## a-SiO2 functionalized with OH at 4.1 groups/nm², C atom (in a molecule with no bond to the surface; bonded to 3 H and C; one of 2 alike) of intact adsorbed 3-hexyne, coverage 0.69 per nm²
HSE06 ΔSCF on r2SCAN+rVV10 geometries results
remark: not checked against measurements; one small patch, and a learned potential made the glass; the surface is metastable, as it has a lower form
core-level C 1s binding-energy shift (relative to C bonded to 3 H and C in gaseous hexyne): -0.32 eV

## chlorinated monoclinic HfO2(-111), with 9.2 Cl per nm², ligand transfer Cl* + Sn(acac)2 → acac* + SnCl(acac), which hands acac to a top Hf atom (originally bonded to 4 O and 3 Cl), 1.31 nm² cell
r2SCAN+rVV10 results
remark: includes the strain of a crowded layer; the saddle may be that of another motion
ZPE(TS) − ZPE(adsorbed state): -0.01 eV
difference in zero-point vibrational energy between the transition state and the separated reactants: -0.01 eV

## underdense amorphous InGaZnO4 of density 4.75 g/cm³, O atom (bonded to 1 In and 2 Zn; 3.43 Å from the defect) at an O vacancy (charge 0; the missing O was bonded to 1 In, 1 Ga and 1 Zn; nearest metals In at 1.5 Å, Zn at 1.7 Å, Ga at 2.7 Å, Zn at 2.9 Å and Zn at 3.5 Å)
LAK on r2SCAN geometries results
remark: such values missed their lab check; a learned potential made the glass; includes a lasting rearrangement of the glass; the sign means little, as η is near 1
nuclear quadrupole coupling constant C_Q of ¹⁷O: 4.39 MHz

## Ru (space group P63/mmc), in compression along [0001], other stresses relaxed
r2SCAN meta-GGA results
remark: not checked against measurements
ideal compressive strength (first maximum of the true stress): 72.6 GPa
compressive engineering strain at peak stress: 14 %
ideal strength to Young's modulus ratio: 0.123